Calculated properties

At the DFT (r2SCAN) level, Al₉Ni₂Mg [No. 141] shows a 3d-projected electron count per Ni site in the occupied bands of 8.9, an occupied Ni 3d band center relative to the Fermi level of -2.73 eV, a 3p-projected electron count per Al site in the occupied bands of 2.3 and an occupied Al 3p band center relative to the Fermi level of -4.36 eV.
According to DFT (r2SCAN), Ru₂CrMg [No. 123] has a 3d-projected electron count per Cr site in the occupied bands of 5.0, an occupied Cr 3d band center relative to the Fermi level of -2.61 eV, a 4d-projected electron count per Ru site in the occupied bands of 7.5 and an occupied Ru 4d band center relative to the Fermi level of -2.50 eV.
At the r2SCAN+rVV10 level, ZrCu₂Te₃ [No. 11] shows a 3d-projected electron count per Cu site in the occupied bands of 9.7, an occupied Cu 3d band center relative to the Fermi level of -3.39 eV, a 4d-projected electron count per Zr site in the occupied bands of 3.0, an occupied Zr 4d band center relative to the Fermi level of -3.16 eV, a 5s-projected electron count per Te site in the occupied bands of 1.8 and an occupied Te 5s band center relative to the Fermi level of -11.74 eV.
According to DFT (r2SCAN), Zn₈Cu₂Fe [No. 12] has a 3d-projected electron count per Fe site in the occupied bands of 7.0, an occupied Fe 3d band center relative to the Fermi level of -2.42 eV, a 3d-projected electron count per Cu site in the occupied bands of 9.8, an occupied Cu 3d band center relative to the Fermi level of -3.51 eV, a 3d-projected electron count per Zn site in the occupied bands of 10 and an occupied Zn 3d band center relative to the Fermi level of -7.90 eV.
At the DFT (r2SCAN) level, Pd3CuAu4 [C2/m] shows a 4d-projected electron count per Pd site in the occupied bands of 9.5, an occupied Pd 4d band center relative to the Fermi level of -2.12 eV, a 3d-projected electron count per Cu site in the occupied bands of 9.8, an occupied Cu 3d band center relative to the Fermi level of -2.01 eV, a 5d-projected electron count per Au site in the occupied bands of 9.7 and an occupied Au 5d band center relative to the Fermi level of -4.18 eV.
According to r2SCAN+rVV10, FeGeOSe [No. 29] has a 3d-projected electron count per Fe site in the occupied bands of 6.3, an occupied Fe 3d band center relative to the valence band maximum of -3.36 eV, a 4s-projected electron count per Ge site in the occupied bands of 1.8, an occupied Ge 4s band center relative to the valence band maximum of -6.81 eV, a 4p-projected electron count per Ge site in the occupied bands of 1.6 and an occupied Ge 4p band center relative to the valence band maximum of -3.54 eV.
According to r2SCAN+rVV10, TlKTe₅ [No. 8] has a 3p-projected electron count per K site in the occupied bands of 6.0, an occupied K 3p band center relative to the Fermi level of -14.46 eV, a 6s-projected electron count per Tl site in the occupied bands of 1.9, an occupied Tl 6s band center relative to the Fermi level of -5.38 eV, a 6p-projected electron count per Tl site in the occupied bands of 1.1 and a 5s-projected electron count per Te site in the occupied bands of 1.9.
According to DFT (r2SCAN), Ir₂Mg₃Y₄ [No. 10] has a 4d-projected electron count per Y site in the occupied bands of 2.3, an occupied Y 4d band center relative to the Fermi level of -1.89 eV, a 5d-projected electron count per Ir site in the occupied bands of 8.2 and an occupied Ir 5d band center relative to the Fermi level of -2.64 eV.
At the DFT (r2SCAN) level, Ag2TaNbO6 [P21212] shows a 2p-projected electron count per O site in the occupied bands of 4.9 and an occupied O 2p band center relative to the valence band maximum of -3.14 eV.
According to DFT (r2SCAN), Ho4CoCd [F-43m] has a 5d-projected electron count per Ho site in the occupied bands of 2.2, an occupied Ho 5d band center relative to the Fermi level of -1.40 eV, a 3d-projected electron count per Co site in the occupied bands of 8.0, an occupied Co 3d band center relative to the Fermi level of -1.46 eV, a 4d-projected electron count per Cd site in the occupied bands of 9.9 and an occupied Cd 4d band center relative to the Fermi level of -8.92 eV.
According to r2SCAN+rVV10, RhLa₄Se₃ [No. 65] has a 4p-projected electron count per Se site in the occupied bands of 4.5 and an occupied Se 4p band center relative to the Fermi level of -4.11 eV.
According to DFT (r2SCAN), zinc molybdenum oxide [No. 14] has a 3d-projected electron count per Zn site in the occupied bands of 9.9, an occupied Zn 3d band center relative to the valence band maximum of -4.00 eV, a 4d-projected electron count per Mo site in the occupied bands of 3.4, an occupied Mo 4d band center relative to the valence band maximum of -3.88 eV, a 2p-projected electron count per O site in the occupied bands of 4.9 and an occupied O 2p band center relative to the valence band maximum of -2.33 eV.
According to DFT (r2SCAN), Pd4AgGa [Cmmm] has a 4d-projected electron count per Pd site in the occupied bands of 9.4, an occupied Pd 4d band center relative to the Fermi level of -2.50 eV, a 4d-projected electron count per Ag site in the occupied bands of 9.8, an occupied Ag 4d band center relative to the Fermi level of -4.74 eV, a 4s-projected electron count per Ga site in the occupied bands of 1.2 and an occupied Ga 4s band center relative to the Fermi level of -6.87 eV.
According to r2SCAN+rVV10, C₃H₉AsN₆O₄ [No. 2] has a 4p-projected electron count per As site in the occupied bands of 1.2, an occupied As 4p band center relative to the valence band maximum of -5.10 eV, a 2p-projected electron count per O site in the occupied bands of 5.0, an occupied O 2p band center relative to the valence band maximum of -2.92 eV, a 2p-projected electron count per N site in the occupied bands of 4.0 and an occupied N 2p band center relative to the valence band maximum of -4.62 eV.
At the DFT (r2SCAN) level, Au₄LaGe₂ [No. 136] shows a 4s-projected electron count per Ge site in the occupied bands of 1.5, an occupied Ge 4s band center relative to the Fermi level of -8.85 eV, a 4p-projected electron count per Ge site in the occupied bands of 3.1 and an occupied Ge 4p band center relative to the Fermi level of -3.46 eV.
At the DFT (r2SCAN) level, CuCo₄Hf [No. 216] shows a 5d-projected electron count per Hf site in the occupied bands of 3.3, an occupied Hf 5d band center relative to the Fermi level of -2.90 eV, a 3d-projected electron count per Co site in the occupied bands of 7.8, an occupied Co 3d band center relative to the Fermi level of -2.82 eV, a 3d-projected electron count per Cu site in the occupied bands of 9.7 and an occupied Cu 3d band center relative to the Fermi level of -2.97 eV.